Calculated properties

[r²SCAN] Ba4GaTaO8 in Cmmm, #65, S_O defect (next to 1 Ga and 1 Ta), 1-in-24 replacement: calculated maximum bandgap in the neighbourhood of the Fermi energy = 3.459 eV, calculated electronic gap between occupied and empty levels = 3.459 eV